Task: estimate the r2SCAN ΔSCF result for the nearest metal to an H on metal at an O vacancy holding one H (charge +1) in reduced-density amorphous InGaZnO4 (ρ = 5.53 g cm⁻³) (remark: not checked against measurements; a learned potential made the glass; without the cell's charged background, about 0.2 eV higher per unit of positive charge; some sites aren't minima in HSE06; some sites include a lasting rearrangement of the glass).
Answer: In 3d binding energy minus its mean value in the defect-free film (averaged over 6 In sites) 0.25 eV, ΔEB(In 3d) relative to the In average in the defect-free film (minimum of 6 In sites) -0.11 eV and ΔBE(In 3d) relative to the In mean in the defect-free film (max of 6 In sites) 0.57 eV

Task: estimate the HSE06 ΔSCF on r2SCAN geometries result for an In atom (neighbours O at 2.03, 2.05, 2.12, 2.23 and 2.43 Å; nearest metal Zn at 3.15 Å; 2.76 Å from the defect) at interstitial H (charge +1; as a hydroxyl; nearest metals Zn at 2.4 Å, Zn at 2.5 Å, In at 2.8 Å, Ga at 3.0 Å and In at 3.1 Å) in amorphous In-Ga-Zn-O (In:Ga:Zn = 2:1:2) (remark: not checked against measurements; a learned potential made the glass; without the cell's charged background, about 0.2 eV higher per unit of positive charge).
Answer: In 3d binding energy relative to the average for indium in the defect-free film 0.43 eV

Q: What does HSE06 ΔSCF give for an In atom (bonded to 5 O at 2.19 to 2.35 Å and 1 Ga at 2.96 Å; 1.9 Å from the defect's centre; 4.7 Å into the amorphous InGaZnO4 from the interface) at an O vacancy (charge 0; 6.5 Å into the amorphous InGaZnO4 from the interface) in a stack of amorphous HfO2 on amorphous InGaZnO4 (remark: atoms' shifts narrowly missed their lab check; one small model of the interface)?
A: The In 3d core-electron binding energy shift (ΔCEBE), zeroed at the interior average of the amorphous InGaZnO4 film without the defect is -0.08 eV.

Task: estimate the r2SCAN ΔSCF result for an In atom (neighbours O at 2.05, 2.13, 2.14, 2.25, 2.36 and 2.41 Å; nearest metal Zn at 2.92 Å) in amorphous In-Zn oxide (In:Zn = 1:1) (defect-free, quenched sample 1) (remark: not checked against measurements; a learned potential made the glass).
Answer: In 3d binding energy relative to the average for indium in the defect-free film -0.16 eV